Calculated properties

PET-OMAD-S (machine-learned potential) predicts that magnesium-site titanium (Ti_Mg) in MgBi2O6 (space group P42/mnm, #136) (substitution level 1/4) has a substitution energy of -3.30 eV.
r2SCAN+rVV10 gives palladium-site manganese (Mn_Pd) in TaPd2 (space group Immm, #71) (substitution level 1/18) a substitution energy of 0.87 eV.
PBEsol gives a neutral nickel vacancy (V_Ni) (next to 4 Al, 3 Ni and 4 Ta) in Ta2NbNi3Al6 (space group Cm, #8) (36-atom supercell) a density of states within about 0.4 eV of the Fermi level of 0.668 states/eV per atom.
r2SCAN gives the (11-20) surface of ZnReF6 (space group R-3) (7.8 Å film) a magnetic moment of 0.38 μB/atom.
LDA predicts that a Cd4ZnSTe4(11-20) slab (space group R3m, #160) (8.9 Å thin film) has a theoretical band gap of 1.48 eV.
PBEsol+D3(BJ) predicts that a (001)-oriented surface of calcium nitride (Ca3N2) (space group C2/m, #12) (15.1 Å thin film) (remark: doubtful: it includes the strain energy of another functional's geometry) has a surface energy of 2.18 J/m2.
When undoped SbTeI (phase not stated) is measured, the optical gap is 1.28 eV (in the basal plane, light polarised E perpendicular to c). HSE06+D3(BJ) predicts that neutral tellurium on the antimony site (Te_Sb) in antimony telluroiodide (SbTeI) (space group C2/m, #12) (36-atom supercell) has a theoretical widest gap near the Fermi level of 0.648 eV, a theoretical gap between filled and empty levels of 0.648 eV, a net spin moment of the cell of 1 μB and a largest spin moment on one atom of 0.340 μB.
HISS predicts that titanium-site lead (Pb_Ti) (8-fold site) in pentatitanium trisilicide (Ti5Si3) (space group P63/mcm, #193) (substitution level 1/30) has a density of states within about 0.4 eV of the Fermi level of 0.401 states/eV per atom.
HSE06 gives the (110) surface of ScZrZn2 (space group P4/mmm) (4.6 Å film) a density of states within about 0.2 eV of the Fermi level of 1.038 states/eV per atom.
r2SCAN predicts that Al3InNPAs2 (space group Pmm2, #25) has a density of 4.070 g/cm³, a mean distance to the nearest neighbour of 2.189 Å, a lattice constant a of 3.886 Å, a lattice constant b of 7.614 Å, a lattice constant c of 5.385 Å and a mean distance from In to its nearest neighbour of 2.294 Å.
PBEsol predicts that a (001)-oriented surface of holmium dodecaboride (HoB12) (space group Fm-3m, #225) (7.4 Å thin film) has a magnetic moment of 0.26 μB/atom.
HSEsol gives Y2NiZn (space group Fm-3m, #225) a Poisson's ratio (Hill average) of 0.308.
RS-DDH gives Mg3Cd3S4Te2 (space group P3m1, #156) a theoretical widest gap near the Fermi level of 1.198 eV and a theoretical gap between filled and empty levels of 1.198 eV.
WC gives silicon-site indium (In_Si) in Ta5B2Si (space group Fmmm, #69) (substitution level 1/4) (remark: doubtful: it includes the strain energy of another functional's geometry) a substitution energy of 3.58 eV.
PBEsol predicts that In6P2As3Sb (space group P2/m, #10) has a volume of 22.7 Å³/atom.
HSE06 gives aluminum-site tin (Sn_Al) (13-fold site) in Zr5Al4 (space group P63/mcm, #193) (substitution level 1/16) a density of states within about 0.4 eV of the Fermi level of 0.611 states/eV per atom.
PBEsol predicts that an In2Sn(110) slab (space group C2/m, #12) (8.4 Å thin film) has a surface energy of 0.42 J/m2.
PBEsol gives a 2D slab of Sb2Te5 an ionization potential of 5.08 eV.
HSE06 gives W6Mo (space group Fmmm) a theoretical band gap of 0.00 eV.
vdW-DF2 gives a neutral nickel vacancy (V_Ni) in Ta2Rh5Ni (space group Pbam, #55) (32-atom cell, μ_i = μ_i(pure element)) (remark: doubtful: it includes the strain energy of another functional's geometry) a formation energy of 1.27 eV.
HSE06 gives a (100) film of SrO2 (about 10 Å thick, with S for the outermost O) a theoretical band gap of 3.25 eV.
r2SCAN+rVV10 gives a MgNi2Si2(100) slab (space group I4/mmm, #139) (11.4 Å thin film) a surface energy of 1.68 J/m2.
r2SCAN gives a (110) film of Ti2WRh (about 9 Å thick, with Zr for the outermost Ti) a density of states within about 0.2 eV of the Fermi level of 0.984 states/eV per atom.
sX-LDA gives the (10-10) surface of ZnPbF6 (space group R-3) (4.6 Å film) a theoretical band gap of 1.76 eV.